KCeBr3 in C2/m
functional: r²SCAN+U
occupied Br 4p band center relative to the valence band maximum: -4.39 eV

SrNiUSe3 in Cmcm
functional: DFT-r2SCAN
occupied Se 4p band center relative to the valence band maximum: -3.86 eV

KCeTe4 in P4/nbm
functional: r²SCAN+rVV10
occupied Te 5s band center relative to the valence band maximum: -11.03 eV
Te 5p orbital occupancy per atom: 4.4
occupied Te 5p band center relative to the valence band maximum: -2.57 eV

K3PbIn3I8 in R-3m
functional: r²SCAN+rVV10
occupied In 5s band center relative to the valence band maximum: -2.53 eV
In 5p orbital occupancy per atom: 0.9
I 5p orbital occupancy per atom: 5.4
occupied I 5p band center relative to the valence band maximum: -1.85 eV

NaTl2TiCl6 in P-1
functional: r²SCAN+U+rVV10
occupied Cl 3p band center relative to the valence band maximum: -3.05 eV

Tl2MnGeBr6 in R-3
functional: r²SCAN+U+rVV10
occupied Ge 4s band center relative to the valence band maximum: -6.28 eV
Ge 4p orbital occupancy per atom: 1.6
Br 4p orbital occupancy per atom: 5.4
occupied Br 4p band center relative to the valence band maximum: -2.30 eV

Cs2AgNbSe4 in Fddd
functional: r²SCAN+rVV10
occupied Se 4p band center relative to the valence band maximum: -1.80 eV

In3SeBr7 in P3m1
functional: r²SCAN+rVV10
occupied Br 4p band center relative to the valence band maximum: -1.63 eV

CoGeTe3 in R-3
functional: r²SCAN+rVV10
occupied Te 5s band center relative to the valence band maximum: -11.43 eV
Te 5p orbital occupancy per atom: 4.2
occupied Te 5p band center relative to the valence band maximum: -3.18 eV

KAgYBr5 in C2/c
functional: r²SCAN+rVV10
occupied Br 4p band center relative to the valence band maximum: -1.94 eV

Na2SnGeP2 in P3m1
functional: r²SCAN+rVV10
occupied Ge 4p band center relative to the valence band maximum: -3.44 eV
P 3p orbital occupancy per atom: 3.8
occupied P 3p band center relative to the valence band maximum: -3.02 eV

K2SrCeTe4 in P2/m
functional: r²SCAN+rVV10
occupied Te 5s band center relative to the valence band maximum: -9.63 eV
Te 5p orbital occupancy per atom: 4.9
occupied Te 5p band center relative to the valence band maximum: -1.18 eV